hexagonal Al2SeS (P-6m2) by PBE+D3(BJ) -> softest optical mode frequency at q = 0 (negative if unstable) 25.55 cm-1, ε∞ (isotropic average) 6.360, orientationally averaged refractive index in the long-wavelength limit 2.522, optical anisotropy Δn (ne − no) -0.334
Ge2PBr, 2D sheet, isotropic in-plane strain of -2% by PET-OMAD-S (machine-learned potential) -> softest optical mode frequency at q = 0 (negative if unstable) 44.97 cm-1
rhombohedral B2NP (R3m), biaxial ε∥ = +2%, (0001) plane by GGA-PBE -> softest optical mode frequency at q = 0 (negative if unstable) 294.7 cm-1
tetragonal SnSi3 (P-4m2) by GGA-PBE -> softest optical mode frequency at q = 0 (negative if unstable) 97.94 cm-1